Simulation summary

Within r2SCAN, triclinic Al2PdO4 in #2 is found to have a V/N of 10.3 Å^3/atom.